First-principles data

compound; space group; method; remark; result
W3Se4Te2; P-3m1, no. 164; vdW-DF2; -; atomic volume 25.7 Å^3/atom
Ga3AlP4; Pmm2, no. 25; mBEEF; doubtful: it includes the strain energy of another functional's geometry; enthalpy of formation -0.55 eV/atom